First-principles data

[r2SCAN+rVV10] tetragonal Li2MgCl4 (space group P4_122, #91), (210) surface: E_surf = 0.42 J/m^2